amorphous InGaZnO4 (a-InGaZnO4), In atom (bonded to 5 O; 2.56 Å from the defect) at an O vacancy holding one H (charge -1; as H on metal; the missing O was bonded to 2 In and 1 Ga; nearest metals Ga at 2.1 Å, Ga at 2.3 Å, In at 2.6 Å, In at 2.8 Å and In at 3.5 Å) by r²SCAN (remark: not checked against measurements; a learned potential made the glass; it may ionize in a larger cell; metals trap two of the electrons, and in HSE06 such forms are almost never as stable as charge +1; without the cell's charged background, about 0.2 eV higher per unit of positive charge; with the core hole its sign may differ) => In 1s binding energy shift in the initial-state approximation, relative to the In mean in the pristine film 0.14 eV, defect-induced initial-state shift in the In 1s binding energy of the same atom 0.37 eV